calcium cadmium iodide (CaCdI4) [P2/m] by r²SCAN+rVV10 -> crystallographic density Dx 4.81 g/cm3, energy relative to competing phases 12 meV atom⁻¹, cohesive energy per atom 2.83 eV/atom
intermetallic ZrBeZn [P6_3mc] by r²SCAN -> crystallographic density Dx 5.98 g/cm3, cohesive energy per atom 3.92 eV/atom, N(EF) 0.243 per eV per atom